ordered Cs<sub>1.25</sub>K<sub>0.75</sub>S<sub>0.5</sub>Se<sub>0.5</sub> (Cm), uniaxial strain ∥ [100]: -1.2% | DFT (r2SCAN) | elastic strain energy 0.239 meV per atom | uniaxial stress (tension positive) -0.147 GPa
ordered Mg<sub>0.5</sub>Zn<sub>0.5</sub>O (P4/nmm), ε<sub>biax</sub> = -3% in the (001) plane | rigid-ion Morse (force field) | elastic strain energy 20.33 meV per atom | mean in-plane normal stress in the tension-positive convention -12.65 GPa
CuInSiS4 (I-4), +0.5% biaxial strain in the (001) plane | r²SCAN+D4 | elastic strain energy 0.147 meV per atom | mean in-plane normal stress in the tension-positive convention 0.218 GPa
Rb<sub>3</sub>NbSeTe<sub>3</sub> (R3m), (0001) biaxial strain, ε<sub>∥</sub> = +2.4%, ε<sub>⊥</sub> = 0 | DFT (PBEsol) | elastic strain energy 3.444 meV per atom | mean in-plane normal stress in the tension-positive convention 0.538 GPa
Sn4SSe3 (R-3m), -3.6% uniaxial strain along [1-100] | DFT (r2SCAN) | elastic strain energy 6.623 meV per atom | uniaxial stress (tension positive) -2.109 GPa
Ca<sub>2</sub>LaTaO<sub>6</sub> (R-3), (0001) biaxial strain, ε<sub>∥</sub> = +1.6%, ε<sub>⊥</sub> = 0 | r²SCAN+rVV10 | elastic strain energy 8.166 meV per atom | mean in-plane normal stress in the tension-positive convention 5.486 GPa
Hg3Zn2Te5 (I-4m2), -1.2% uniaxial strain along [001] | DFT (LDA) | elastic strain energy 0.412 meV per atom | uniaxial stress (tension positive) -0.353 GPa
zinc-blende SiC, (110) biaxial strain, ε<sub>∥</sub> = +1.5%, ε<sub>⊥</sub> = 0 | PBEsol+D3 | elastic strain energy 8.432 meV per atom | mean in-plane normal stress in the tension-positive convention 8.336 GPa
chalcostibite CuSbS<sub>2</sub>, (001) biaxial strain, ε<sub>∥</sub> = -1.5%, ε<sub>⊥</sub> = 0 | DFT (PBEsol) | elastic strain energy 4.263 meV per atom | mean in-plane normal stress in the tension-positive convention -2.367 GPa
ordered Cd<sub>0.8</sub>Mg<sub>0.2</sub>S<sub>0.8</sub>Se<sub>0.2</sub> (R3m), ε<sub>biax</sub> = +2.4% in the (11-20) plane | PBEsol+D3 | elastic strain energy 7.874 meV per atom | mean in-plane normal stress in the tension-positive convention 2.217 GPa
stannite Cu<sub>2</sub>ZnGeSe<sub>4</sub> (I-42m), (001) biaxial strain, ε<sub>∥</sub> = +2%, ε<sub>⊥</sub> = 0 | DFT (r2SCAN) | elastic strain energy 7.620 meV per atom | mean in-plane normal stress in the tension-positive convention 2.673 GPa
MgIn<sub>2</sub>SnAs<sub>4</sub> (I-42m), ε<sub>biax</sub> = +1.5% in the (001) plane | DFT (r2SCAN) | elastic strain energy 2.772 meV per atom | mean in-plane normal stress in the tension-positive convention 1.039 GPa
ordered In<sub>0.5</sub>Ga<sub>0.5</sub>S<sub>0.5</sub>Se<sub>0.5</sub> (Cm), ε<sub>biax</sub> = -2.25% in the (001) plane | r²SCAN+D3(BJ) | elastic strain energy 5.806 meV per atom | mean in-plane normal stress in the tension-positive convention -1.753 GPa
ordered Zn<sub>0.5</sub>Cd<sub>0.5</sub>S<sub>0.5</sub>Se<sub>0.5</sub> (Cm), ε<sub>biax</sub> = -1% in the (001) plane | BLYP+D3(BJ) | elastic strain energy 1.154 meV per atom | mean in-plane normal stress in the tension-positive convention -0.755 GPa
half-Heusler ScPdSb, ε<sub>biax</sub> = +0.5% in the (001) plane | vdW-DF-C09 | elastic strain energy 0.495 meV per atom | mean in-plane normal stress in the tension-positive convention 0.756 GPa
Hf<sub>2</sub>RuCu (Fm-3m), uniaxial strain ∥ [110]: +1.6% | PET-OMAD-S (machine-learned potential) | elastic strain energy 1.765 meV per atom | uniaxial stress (tension positive) 2.133 GPa